| compound | symmetry | case | theory | atomic volume [A^3/atom] |
|---|---|---|---|---|
| ZrSn2S6 | P-31m | P-31m order with 67% unlike pairs | rev-vdW-DF2 | 23.3 |